{"formula": "Ti(NH₂)F₃/TiN(100) with mixed N/Ti termination", "xc": "optB88-vdW//rev-vdW-DF2", "remark": "the same calculation in rev-vdW-DF2 missed its lab check", "ΔE_f [Ti(s), HF(g), NH₃(g), H₂(g) reference] [eV]": -8.46}
{"formula": "F on O's site in amorphous Ga-Zn oxide (Ga:Zn = 5:1)", "case": "at an O site originally bonded to Ga at 1.81 Å, Ga at 1.84 Å, Zn at 2.08 Å, Fermi level at the conduction band minimum, against ½F2 and ½O2", "xc": "HSE06 hybrid DFT", "remark": "a learned potential made the glass; not checked against measurements; one site in one model", "charged-state formation energy (q = +1) [eV]": 0.33, "charged-state formation energy (q = -1) [eV]": 0.51}
{"formula": "tetragonal (P42/nmc) Hf₀.₅Zr₀.₅O₂ doped with 9.38 at.% Si (cation basis)", "case": "fully relaxed Zr₁₅Hf₁₄Si₃O₆₄ supercell, one special quasi-random structure", "xc": "r2SCAN+rVV10", "remark": "the tetragonal cell is distorted, and is tetragonal only on average", "unit-cell volume per cation site [Å3]": 33.10}
{"formula": "unimolecular decomposition of AlCl₂(OCH₂CF₃)(g) to AlCl(OCH₂CF₃)(g) and Cl(g)", "xc": "ωB97M-V//ωB97X-D3(BJ)", "remark": "not checked against measurements", "energy required to break the bond at T = 0 K [eV]": 5.21}
{"formula": "bare (0001) face of ruthenium", "case": "reaction [C5H7O2]* + Ru(tmm)(CO)3 → [C5H7O2]Ru(tmm)(CO)2* + CO (Ru(tmm)(CO)3 = tricarbonyl(trimethylenemethane)ruthenium) at a full inhibitor layer of acetylacetone (enol) (bound by Hacac → C5H7O2* + ½ H2; 2.5 per nm²), less one molecule per cell,, surface cell area 1.57 nm², p = 10 Pa", "xc": "transition-state theory on optB88-vdW//r2SCAN+rVV10", "remark": "not checked against measurements; from a constrained structure, not a true saddle; other bonds change too; the top may be a constrained point on the way into the layer; with estimated vibrations", "log10 of the net turnover frequency in s⁻¹ at 150 °C, neglecting competing reactions": -3.2, "log10 of the net turnover frequency in s⁻¹ at 250 °C, neglecting competing reactions": -2.7, "log10 of the net turnover frequency in s⁻¹ at 350 °C, neglecting competing reactions": -2.4}
{"formula": "HfZrO4", "sg": "P-1", "case": "Ti on Zr's site, an ordered alloy", "xc": "HSE06 hybrid DFT", "remark": "this charge state isn't settled", "shortest Ti–O separation, defect charge +2 [angstrom]": 1.90, "magnitude of the Ti displacement from its lattice site for defect charge +2 [angstrom]": 0.25, "shortest Ti–O separation, defect charge 0 [angstrom]": 1.87, "magnitude of the Ti displacement from its lattice site for defect charge 0 [angstrom]": 0.11, "shortest Ti–O separation, defect charge -1 [angstrom]": 2.03, "magnitude of the Ti displacement from its lattice site for defect charge -1 [angstrom]": 0.05}
{"formula": "amorphous Al₂O₃ with 7.2 OH per 100 Å² of surface", "case": "reaction O-H* + Si3H8 → O-SiH(SiH3)2* + H2, surface cell area 1.11 nm², p = 10 Pa", "xc": "transition-state theory on optB88-vdW//r2SCAN+rVV10", "remark": "r2SCAN+rVV10 missed its lab check on sticking probabilities; a higher saddle may lie on the way; one patch of a glass that a learned potential made; other bonds change too; the slab has a lower form", "log10 of the rate constant of the reverse reaction in s⁻¹ at 250 °C": 0.1, "log10 of the reactive sticking coefficient at 250 °C": -6.9}
{"formula": "fluorine-terminated (101) surface of α-cristobalite SiO₂ with 4.9 F atoms/nm²", "case": "surface F atom (bonded to Si, and to Al of the adsorbate; 0.5 Å below the adsorbate-free surface's top heavy atom) beside intact adsorbed AlMe2Cl, coverage 0.61 × 10¹⁴ cm⁻²", "xc": "r2SCAN on r2SCAN+rVV10 geometries", "atoms-in-molecules (AIM) charge on F in the ground state [e]": -0.89, "net Bader charge of the core-ionized fluorine atom, core-hole charge included [e]": -0.08}
{"formula": "pristine Ru(0001) against a methylated amorphous SiO₂ model of SiOCH bearing 2.8 Si-CH₃ and 1.4 OH groups per nm²", "case": "initial uptake of tricarbonyl(2,3-dimethylbutadiene)ruthenium after the inhibitor (dimethylamino)trimethylsilane (100 Pa; a full layer wherever it stays), at 10 Pa precursor", "xc": "transition-state theory on r2SCAN+rVV10 (no better than guessing on published processes)", "remark": "this method missed its lab check on sticking probabilities; first steps on ideal surfaces, not a film's selectivity; one patch of a glass that a learned potential made; the slab may have a lower form; this approach missed its lab check on selectivity; uptake on Ru(0001) is rough; uptake on SiOCH is rough", "log10 of the ratio of the uptake rate on Ru(0001) to that on SiOCH at 150 °C": 8.5}
{"formula": "low-density a-InGaZnO₄ model with ρ = 5.24 g·cm⁻³", "case": "Ga atom (bonded to 4 O; 3.98 Å from the defect) at interstitial H (charge -1; as a hydroxyl; nearest metals Zn at 2.4 Å, Zn at 2.4 Å, Ga at 2.7 Å, In at 3.0 Å and Zn at 3.4 Å)", "xc": "r2SCAN meta-GGA", "remark": "such values missed their lab check; a learned potential made the glass; metals trap two of the electrons, and in HSE06 such forms are almost never as stable as charge +1; includes a lasting rearrangement of the glass", "quadrupole interaction constant C_Q of the ⁷¹Ga nucleus [MHz]": -16.7, "asymmetry parameter η of the electric field gradient tensor": 0.88}
{"formula": "gas-phase negative ion formation via e⁻ + CrOCl → CrCl + O⁻", "xc": "B2GP-PLYP-D3(BJ)//ωB97X-D3(BJ)", "remark": "not checked against measurements; spin-contaminated", "thermodynamic energy threshold E_thr at 0 K [eV]": 3.18}
{"formula": "RuAl", "sg": "Pm-3m", "case": "step along [1-10] on the (110) surface, unreconstructed, one layer high, from the vicinal (3 3 -1) surface with terraces 8.9 Å wide, lowest-energy edge termination in PBEsol at midway chemical potentials, whose least coordinated atom is Al with 7 neighbours, with 0.5 more Al atoms per period than the crystal and its terraces would have", "xc": "LDA on rescaled PBEsol geometries", "remark": "such dipoles came out smaller than the few measured ones", "dipole moment per step-edge period μ_step (positive for a work function decrease) [D]": 0.116}
{"formula": "splitting of chemisorbed Al(CH₃)₂BrCl into adsorbed Al(CH₃)₂Cl and a bromine adatom on Al-terminated Al₃Ta(110)", "xc": "harmonic transition-state theory on rev-vdW-DF2", "remark": "this method missed its lab check on barriers", "lg(k_fwd/s⁻¹) at 200 °C": 6.9, "lg(k_fwd/s⁻¹) at 300 °C": 7.9, "lg(k_fwd/s⁻¹) at 400 °C": 8.7, "log10 of the reverse rate constant in s⁻¹ at 300 °C, per site at unit coverages": 5.8}
{"formula": "wurtzite Al0.83Sc0.17N with O on 12.5% of the anion sites and compensating vacancies on 4.17% of the cation sites", "case": "stress-free, one quasi-random Al38Sc8N42O6 cell", "xc": "r2SCAN+rVV10", "effective CN of Al": 4.0, "mean interatomic distance from Al to its bonded neighbors [angstrom]": 1.884, "effective CN of Sc": 4.0, "mean interatomic distance from Sc to its bonded neighbors [angstrom]": 2.061, "effective CN of N": 3.8, "mean interatomic distance from N to its bonded neighbors [angstrom]": 1.910}
{"formula": "Mg-doped wurtzite ZnO with Mg on 25% of cation sites", "case": "unstressed, one Zn₃₆Mg₁₂O₄₈ SQS, uniform polarity inversion across the flat-layer hexagonal state", "xc": "r2SCAN+rVV10", "P_sp (half the switching charge along c) [μC cm⁻²]": 83.3, "mean anion displacement relative to the cations [angstrom]": 1.219, "path-averaged Z* per anion [e]": -2.00}
{"formula": "amorphous HfO2 with 6.7 OH per nm²", "case": "Hf atom (in C8H25HfN4; bonded to 4 N, and to 2 O of the surface) of reacted Hf(NMe2)4 (turned into C8H25HfN4 (with H from the slab, on Hf and O)), coverage 0.84 per nm²", "xc": "r2SCAN on r2SCAN+rVV10 geometries", "remark": "one small patch, and a learned potential made the glass; other products may be lower", "atoms-in-molecules (AIM) charge on Hf in the ground state [e]": 2.51, "net Bader charge of the core-ionized hafnium atom, core-hole charge included [e]": 2.53, "change in adsorbate Bader electron population from the ground state to the core-hole state (overestimates electron transfer)": 0.23}
{"formula": "HfO₂ in the non-polar Pbcn phase with Ta substituting on 12.5% of cation sites and cation vacancies on 3.12% of cation sites compensating the charge", "case": "fully relaxed Hf₂₇Ta₄O₆₄ supercell, one special quasi-random structure", "xc": "DFT-LDA", "remark": "not checked against measurements", "smallest pseudocubic lattice constant [angstrom]": 4.853, "median of the three pseudocubic lattice parameters [angstrom]": 5.139, "longest pseudocubic lattice parameter [angstrom]": 5.649}
{"formula": "interstitial O in amorphous In-Zn oxide (In:Zn = 2:1)", "case": "at a site where it rests at charge 0 as a peroxide ion, with O bonded to In at 2.22 Å, In at 2.25 Å, and O bonded to In at 2.22 Å, In at 2.31 Å, Zn at 2.40 Å, Fermi level at the conduction band minimum, against ½O2", "xc": "HISS", "remark": "a learned potential made the glass; not checked against measurements, and a related check on crystals missed; a single hole may be bound too weakly; one site in one model", "charged-state formation energy (q = -1) [eV]": 0.07}
{"formula": "scandium- and vanadium-doped TiO₂ anatase (1 Sc and 1 V in place of titanium in 16 formula units)", "case": "lowest-energy config. found, stress = 0, SG P1, ideal anatase axes, a ≤ b, single domain, const. strain, T = 0 K", "xc": "r2SCAN+rVV10 with PBEsol's Born charges and ε∞", "remark": "this method missed its lab check; the cell is polar, so this may be a frozen ferroelectric's response", "mean static relative permittivity": 47.0, "total (electronic + ionic) dielectric constant along a": 60.0, "static dielectric constant along b": 52.2, "static permittivity ε_c": 29.0}
{"formula": "an isolated pair of neutral F and Cr atoms", "case": "lowest electronic state found, head-on collision, by centre-of-mass energy", "xc": "scalar-relativistic PBE0", "remark": "not checked against measurements", "distance of closest approach at 1000 eV [angstrom]": 0.3867, "distance of closest approach at 3000 eV [angstrom]": 0.2395}
{"formula": "reaction Al(iPr-amd)(C2H5)* → Al(iPr-amd)* + C2H5* on Al-terminated θ-CuAl2(001)", "case": "iPr-amd: N,N'-diisopropylacetamidinate", "xc": "r2SCAN+rVV10//rev-vdW-DF2", "remark": "this method puts whole depositions too far uphill", "reaction energy with each species adsorbed separately [eV]": 0.15}
{"formula": "gaseous Ag(CO)", "case": "name: carbonylsilver", "xc": "r2SCAN-D4//ωB97X-D3(BJ)", "remark": "not checked against measurements", "vertical ionisation energy (VIE) [eV]": 7.33, "adiabatic ionization potential [eV]": 6.71, "VEA [eV]": 1.17, "EA_ad (anion is a loosely bound fragment complex) [eV]": 1.15, "vertical detachment energy of the anion (weakly bound fragments) [eV]": 1.31}
{"formula": "zinc-blende gallium(III) arsenide", "case": "point defect V_Ga, charge -2, spin 1/2, about C3v symmetry, nucleus: Ga with 4 As at 2.44 to 2.49 Å, 5.97 Å from the atom with the most spin, mean of 3 alike", "xc": "PBEsol on HSE06 geometries", "remark": "sensitive to the k-mesh; the isotropic part lacks core polarization", "A_iso(⁶⁹Ga) [MHz]": 28.1, "⁶⁹Ga anisotropic hyperfine parameter b (A∥ = a + 2b) [MHz]": 4.57}
{"formula": "reaction Co(cyclo[CCHCHCHCH])(Cp)* → Co(Cp)* + cyclo[CCHCHCHCH]* on Co/Si-terminated CoSi(100)", "xc": "rev-vdW-DF2", "remark": "this method missed its lab check", "energy barrier for the surface reaction from the adsorbed initial state [eV]": 0.86}